Simulation summary

Q: What does GGA-PBE give for Sn2CGe (space group P6_3mc) (remark: doubtful: it includes the strain energy of another functional's geometry)?
A: The ΔHf is 0.73 eV per atom.

Task: estimate the GGA-PBEsol result for a (010)-oriented AlGaN2 surface (space group Pmc2_1) (10.9 Å film).
Answer: calculated VBM–CBM gap 2.26 eV